Computed values

| Crystal | Functional | Remark | Result |
|---|---|---|---|
| ZrC on ZnS(110) | r2SCAN | - | interface energy 0.599 J/m² |
| ScS(100) contact on MgS(100) | r2SCAN+rVV10 with HSE06 band edges | this method failed a lab check: a barrier's change between two metals on one substrate | electron barrier 0.488 eV; hole barrier 3.35 eV |